Simulation summary

F₂HLi₃ [P3̄m1]
functional: DFT-LDA
volume: 7.5 Å³ per atom

Cd₂Hg₃S₈Zn₃ [P3m1]
functional: DFT (PBEsol)
bulk modulus: 65 GPa

zinc metavanadate [Amm2], +2% biaxial strain in (001), no Poisson relaxation
functional: WC
energy relative to the unstrained cell: 7.869 meV/atom
mean in-plane stress, positive in tension: 4.076 GPa

Cu₂GaPd [P4/mmm]
functional: DFT-LDA
remark: doubtful: differences from other cells or methods may come from unequal k-meshes, smearings or other settings; without LO-TO splitting
highest zone-center phonon: 248 cm⁻¹

AsCdSe₃ [R3̄]
functional: r2SCAN+D3(BJ)
volume: 25.7 Å³ per atom

sulfur [P4₂/mnm]
functional: r2SCAN meta-GGA
theoretical band gap: 0.00 eV
lab value: S (orthorhombic, Fddd): band gap = 2.6 eV

AsCl₃FRb [P1]
functional: DFT (PBEsol)
remark: doubtful
volume: 30.1 Å³ per atom

ScAlN2 [P3m1], +1% biaxial strain in the (11-20) plane
functional: RS-DDH
theoretical band gap: 4.46 eV